First-principles data

Task: estimate the LAK with a full core hole on r2SCAN geometries result for an O atom (neighbours In at 2.13 Å (which has 5 O), In at 2.14 Å (5 O), In at 2.29 Å (5 O), In at 2.29 Å (5 O); 2.79 Å from the defect) at an O vacancy (charge +2; the missing O was bonded to 3 In and 1 Zn; nearest metals In at 2.0 Å, Zn at 2.2 Å, In at 2.2 Å, In at 2.9 Å and Zn at 3.1 Å) in a-InGaZnO (In:Ga:Zn = 10:1:1) (remark: such values missed their lab check; a learned potential made the glass; includes a lasting rearrangement of the glass).
Answer: shift of the onset of the O K-edge absorption (relative to the same atom without the defect) 0.37 eV and shift of the centroid of the O K-edge absorption (relative to the same atom without the defect) -0.06 eV

Q: What does r2SCAN with half a core hole give for an O atom (neighbours Ga at 1.85 Å (which has 4 O), Ga at 1.87 Å (4 O), In at 2.12 Å (5 O); 2.42 Å from the defect) at an O vacancy (charge +2; the missing O was bonded to 2 In and 1 Ga; nearest metals Ga at 2.1 Å, In at 2.2 Å, In at 2.3 Å, In at 3.2 Å and Zn at 3.3 Å) in a-InGaZnO (In:Ga:Zn = 3:1:1) (remark: such values missed their lab check; a learned potential made the glass; includes a lasting rearrangement of the glass)?
A: The shift of the onset of the O K-edge absorption (relative to the same atom without the defect) is 0.24 eV and the shift of the centroid of the O K-edge absorption (relative to the same atom without the defect) is -0.04 eV.

Q: What does r2SCAN with half a core hole give for an O atom (neighbours Ga at 1.87 Å (which has 4 O), Ga at 1.93 Å (4 O), In at 2.13 Å (6 O); 1.46 Å from the defect) at an O vacancy (charge +2; the missing O was bonded to 1 In and 2 Ga; nearest metals Ga at 1.7 Å, In at 2.4 Å, Ga at 2.9 Å, Ga at 3.0 Å and In at 3.4 Å) in a-InGaZnO (In:Ga:Zn = 3:2:1) (remark: such values missed their lab check; a learned potential made the glass; includes a lasting rearrangement of the glass)?
A: The shift of the onset of the O K-edge absorption (relative to the same atom without the defect) is -0.15 eV and the shift of the centroid of the O K-edge absorption (relative to the same atom without the defect) is -0.40 eV.

Q: What does r2SCAN with a full core hole give for an O atom (neighbours Ga at 1.91 Å (which has 4 O), Ga at 1.98 Å (4 O), In at 2.19 Å (5 O), In at 2.26 Å (6 O); 2.0 Å from the defect) at an O vacancy (charge +2; the missing O was bonded to 1 In and 2 Ga; nearest metals Ga at 1.8 Å, In at 2.4 Å, Ga at 2.7 Å, Ga at 3.2 Å and In at 3.6 Å) in a-InGaZnO (In:Ga:Zn = 1:1:2) (remark: such values missed their lab check; a learned potential made the glass)?
A: The shift of the onset of the O K-edge absorption (relative to the same atom without the defect) is 0.00 eV and the shift of the centroid of the O K-edge absorption (relative to the same atom without the defect) is 0.06 eV.

Q: What does r2SCAN with a full core hole give for an O atom (neighbours Ga at 2.00 Å (which has 5 O), In at 2.03 Å (5 O), In at 2.22 Å (6 O); 2.71 Å from the defect) at an O vacancy (charge 0; the missing O was bonded to 2 In and 1 Ga; nearest metals In at 1.7 Å, Ga at 1.9 Å, In at 2.4 Å, In at 3.4 Å and In at 3.4 Å) in amorphous In-Ga oxide (In:Ga = 2:1) (remark: such values missed their lab check; a learned potential made the glass; it may ionize in a larger cell)?
A: The shift of the onset of the O K-edge absorption (relative to the same atom without the defect) is -0.53 eV and the shift of the centroid of the O K-edge absorption (relative to the same atom without the defect) is -0.08 eV.

Task: estimate the r2SCAN with a full core hole result for an O atom (neighbours Zn at 2.05 Å (which has 4 O), In at 2.15 Å (6 O), In at 2.17 Å (6 O), In at 2.20 Å (3 O); 3.39 Å from the defect) at an O vacancy (charge 0; the missing O was bonded to 1 In and 2 Ga; nearest metals In at 1.5 Å, Ga at 1.7 Å, Ga at 2.8 Å, Zn at 3.2 Å and Zn at 3.3 Å) in a-InGaZnO (In:Ga:Zn = 2:1:1) (remark: such values missed their lab check; a learned potential made the glass).
Answer: shift of the onset of the O K-edge absorption (relative to the same atom without the defect) -0.01 eV and shift of the centroid of the O K-edge absorption (relative to the same atom without the defect) -0.19 eV

Task: estimate the LAK with a full core hole on r2SCAN geometries result for an O atom (neighbours Ga at 1.87 Å (which has 4 O), Ga at 1.97 Å (4 O), In at 2.27 Å (5 O), In at 2.47 Å (6 O); 1.48 Å from the defect) at an O vacancy (charge +2; the missing O was bonded to 3 Ga; nearest metals Ga at 1.6 Å, Ga at 2.0 Å, Ga at 2.1 Å, In at 2.9 Å and Ga at 3.6 Å) in amorphous indium gallium oxide with an atomic In:Ga ratio of 1:5 (remark: such values missed their lab check; a learned potential made the glass).
Answer: shift of the onset of the O K-edge absorption (relative to the same atom without the defect) 0.31 eV and shift of the centroid of the O K-edge absorption (relative to the same atom without the defect) -0.35 eV

Q: What does LAK with a full core hole on r2SCAN geometries give for an O atom (neighbours In at 2.03 Å (which has 5 O), In at 2.08 Å (3 O), In at 2.09 Å (5 O); 2.55 Å from the defect) at an O vacancy (charge 0; the missing O was bonded to 3 In; nearest metals In at 1.5 Å, In at 2.2 Å, In at 2.6 Å, In at 3.5 Å and Zn at 3.5 Å) in a-InGaZnO (In:Ga:Zn = 5:1:6) (remark: such values missed their lab check; a learned potential made the glass; includes a lasting rearrangement of the glass)?
A: The shift of the onset of the O K-edge absorption (relative to the same atom without the defect) is -0.42 eV and the shift of the centroid of the O K-edge absorption (relative to the same atom without the defect) is 0.17 eV.

Q: What does LAK with a full core hole on r2SCAN geometries give for an O atom (neighbours Zn at 1.83 Å (which has 3 O), Zn at 2.07 Å (4 O), Zn at 2.08 Å (4 O), Zn at 2.09 Å (4 O); 2.38 Å from the defect) at an O vacancy (charge +2; the missing O was bonded to 1 In and 3 Zn; nearest metals Zn at 2.1 Å, Zn at 2.3 Å, In at 2.6 Å, Zn at 2.9 Å and Zn at 2.9 Å) in amorphous indium zinc oxide with an atomic In:Zn ratio of 1:2 (remark: such values missed their lab check; a learned potential made the glass)?
A: The shift of the onset of the O K-edge absorption (relative to the same atom without the defect) is -0.66 eV and the shift of the centroid of the O K-edge absorption (relative to the same atom without the defect) is -0.52 eV.

Q: What does LAK with a full core hole on r2SCAN geometries give for an O atom (neighbours Zn at 1.92 Å (which has 3 O), In at 2.06 Å (6 O), In at 2.09 Å (4 O); 2.63 Å from the defect) at an O vacancy (charge +2; the missing O was bonded to 3 In; nearest metals In at 2.4 Å, In at 2.5 Å, Zn at 2.8 Å, In at 3.2 Å and In at 3.4 Å) in amorphous indium zinc oxide with an atomic In:Zn ratio of 2:1 (remark: such values missed their lab check; a learned potential made the glass)?
A: The shift of the onset of the O K-edge absorption (relative to the same atom without the defect) is -0.01 eV and the shift of the centroid of the O K-edge absorption (relative to the same atom without the defect) is -0.22 eV.

Task: estimate the r2SCAN with half a core hole result for an O atom (neighbours Ga at 1.90 Å (which has 4 O), Ga at 2.02 Å (5 O), Zn at 2.06 Å (4 O), Zn at 2.12 Å (4 O); 3.36 Å from the defect) at an O vacancy (charge +2; the missing O was bonded to 1 Ga and 2 Zn; nearest metals Zn at 1.8 Å, Zn at 1.8 Å, Ga at 2.9 Å, Zn at 3.1 Å and Zn at 3.5 Å) in amorphous Ga-Zn oxide (Ga:Zn = 1:5) (remark: such values missed their lab check; a learned potential made the glass).
Answer: shift of the onset of the O K-edge absorption (relative to the same atom without the defect) -0.01 eV and shift of the centroid of the O K-edge absorption (relative to the same atom without the defect) -0.14 eV

Q: What does r2SCAN with a full core hole give for an O atom (neighbours Ga at 1.83 Å (which has 4 O), Zn at 1.97 Å (5 O), In at 2.05 Å (5 O); 3.6 Å from the defect) at an O vacancy (charge 0; the missing O was bonded to 2 Ga and 2 Zn; nearest metals Ga at 1.3 Å, Zn at 1.8 Å, Zn at 2.0 Å, Ga at 2.4 Å and Ga at 3.2 Å) in a-InGaZnO (In:Ga:Zn = 1:2:1) (remark: such values missed their lab check; a learned potential made the glass; includes a lasting rearrangement of the glass)?
A: The shift of the onset of the O K-edge absorption (relative to the same atom without the defect) is -0.06 eV and the shift of the centroid of the O K-edge absorption (relative to the same atom without the defect) is -0.04 eV.

Q: What does LAK with a full core hole on r2SCAN geometries give for an O atom (neighbours Ga at 1.85 Å (which has 4 O), Ga at 1.90 Å (4 O), Ga at 1.94 Å (3 O); 2.88 Å from the defect) at an O vacancy (charge 0; the missing O was bonded to 2 Ga and 1 Zn; nearest metals Ga at 1.6 Å, Ga at 1.7 Å, Zn at 2.6 Å, Ga at 3.0 Å and Ga at 3.3 Å) in amorphous gallium zinc oxide with an atomic Ga:Zn ratio of 5:1 (remark: such values missed their lab check; a learned potential made the glass)?
A: The shift of the onset of the O K-edge absorption (relative to the same atom without the defect) is -0.33 eV and the shift of the centroid of the O K-edge absorption (relative to the same atom without the defect) is 0.03 eV.

Q: What does LAK with a full core hole on r2SCAN geometries give for an O atom (neighbours Zn at 2.03 Å (which has 5 O), In at 2.04 Å (4 O), In at 2.13 Å (5 O); 2.52 Å from the defect) at an O vacancy (charge +2; the missing O was bonded to 3 In; nearest metals In at 2.2 Å, In at 2.3 Å, In at 2.6 Å, Ga at 3.3 Å and Zn at 3.7 Å) in low-density non-crystalline InGaZnO4 (mass density 4.75 g/cm³) (remark: such values missed their lab check; a learned potential made the glass; includes a lasting rearrangement of the glass)?
A: The shift of the onset of the O K-edge absorption (relative to the same atom without the defect) is -1.11 eV and the shift of the centroid of the O K-edge absorption (relative to the same atom without the defect) is -0.15 eV.

Task: estimate the r2SCAN with half a core hole result for an O atom (neighbours Ga at 1.87 Å (which has 6 O), In at 2.08 Å (6 O), In at 2.12 Å (5 O); 3.84 Å from the defect) at an O vacancy (charge +2; the missing O was bonded to 2 In and 2 Zn; nearest metals In at 1.8 Å, Zn at 2.0 Å, Zn at 2.3 Å, In at 3.0 Å and Ga at 3.3 Å) in amorphous In-Ga-Zn oxide (In:Ga:Zn = 2:3:1) (remark: such values missed their lab check; a learned potential made the glass).
Answer: shift of the onset of the O K-edge absorption (relative to the same atom without the defect) -0.07 eV and shift of the centroid of the O K-edge absorption (relative to the same atom without the defect) 0.14 eV

Q: What does LAK with a full core hole on r2SCAN geometries give for an O atom (neighbours In at 2.03 Å (which has 5 O), In at 2.11 Å (5 O), In at 2.19 Å (4 O); 2.59 Å from the defect) at an O vacancy (charge +2; the missing O was bonded to 3 In; nearest metals In at 2.3 Å, In at 2.5 Å, In at 2.8 Å, In at 3.0 Å and In at 3.1 Å) in a-InGaZnO (In:Ga:Zn = 4:1:1) (remark: such values missed their lab check; a learned potential made the glass)?
A: The shift of the onset of the O K-edge absorption (relative to the same atom without the defect) is -0.08 eV and the shift of the centroid of the O K-edge absorption (relative to the same atom without the defect) is -0.33 eV.